1. free-standing (101) slab of nonpolar orthorhombic (Pbcn) HfO₂ with 7 cation layers, indexed on a 4.9 × 5.7 × 5.2 Å cell, bare: r2SCAN+rVV10 (remark: not checked against measurements) mean M–(μ_2-O) bond distance on the face with the lower vacuum energy level 2.00 Å, mean Bader (AIM) charge per O atom bonded to 2 cations at the face whose vacuum level lies lower -1.26 e, mean M–(μ_3-O) bond distance on the face with the lower vacuum energy level 2.13 Å, mean Bader (AIM) charge per O atom bonded to 3 cations at the face whose vacuum level lies lower -1.34 e
2. free-standing (010) slab of monoclinic (P21/c) Hf₀.₅Zr₀.₅O₂ with 12 cation layers, Hf and Zr in alternate planes, bare: r2SCAN+rVV10 (remark: not checked against measurements) mean M–(μ_2-O) bond distance on the face with the lower vacuum energy level 1.98 Å, mean Bader (AIM) charge per O atom bonded to 2 cations at the face whose vacuum level lies lower -1.24 e, mean M–(μ_4-O) bond distance on the face with the lower vacuum energy level 2.23 Å, mean Bader (AIM) charge per O atom bonded to 4 cations at the face whose vacuum level lies lower -1.37 e